amorphous SiO2 surface carrying 4.1 × 10¹⁴ OH/cm², band of the rock of CH2 bonded to C and Si (mixed with the rock of CH2 bonded to two C; one mode per cell) at the reacting site after the step O-H* + O-Si(nPr)Cl2* → (O)2Si(nPr)Cl* + HCl (earlier: Si(nPr)Cl3 binds at O-H and loses Cl as HCl), cell area 1.5 nm²
functional: PBEsol
remark: such values missed their lab check in r2SCAN+rVV10; one small patch, and a learned potential made the glass; the product may have lower forms; less sure, as it couples to atoms that were held
ω_harm: 649 cm⁻¹